Simulation summary

OsRuLaSi2 [I-4m2] by PET-OMat-S (machine-learned potential) → bulk modulus B0 125 GPa
AlIn2TeSe2 [Cm], biaxially strained by -3% in the (001) plane, cell otherwise fixed by rev-vdW-DF2 (remark: doubtful) → electron effective mass 0.31 m₀
ordered CdS0.5Se0.5 [I4_1/amd] by DFT (r2SCAN) → formation energy per atom -0.7 eV/atom
Sc4Ni6SiGe [P-3m1] by hybrid DFT (HSE06) → calculated band gap Eg 0.0 eV
TiSrSb2 [R-3m] by PET-OMAD-S (machine-learned potential) → Hill shear modulus 28.99 GPa, VRH Young's modulus 73.96 GPa, second-order elastic constant C11 88.60 GPa, second-order elastic constant C12 28.20 GPa, second-order elastic constant C13 43.55 GPa, second-order elastic constant C33 88.72 GPa
HfZr4Zn5 [P4/mmm], +1.6% uniaxial strain along [100], other dimensions held by hybrid DFT (HSE06) → DOS within ~0.2 eV of EF 0.202 states/eV per atom, energy difference ΔE with respect to the unstrained lattice 2.079 meV per atom, uniaxial stress (+ tensile, − compressive) 2.241 GPa
RbMgCrCl6 [P312], spins ferromagnetic by B3LYP → highest spin moment of any atom 2.915 μ_B
SrHOI [P6_3mc] by PBEsol+D3 → calculated lowest direct bandgap 3.495 eV
Ni2PdHfSi4 [Pm], [001] axis strained uniaxially by -1.2% by DFT-PBEsol → lattice parameter a 5.333 Å, lattice parameter b 3.679 Å, unit-cell edge length c 5.635 Å, ρ_calc 7.903 g/cm³, mean NN distance 2.359 Å, shortest Pd–neighbor distance in the first coordination shell 2.478 Å
InGaZnO4 [R3m], +0.5% biaxial strain in the (10-10) plane by DFT (r2SCAN) → electron effective mass 0.22 m₀; vs expt.: unstrained InGaZnO4 (amorphous): electron mass 0.34 m_e
Sn2InPd3 [P-6m2] by PET-OMat-S (machine-learned potential) → bulk modulus B0 98 GPa
Mo3NbSe5Te3 [P3m1] by DFT (LDA) → magnetic moment per atom 0.0 Bohr magnetons per atom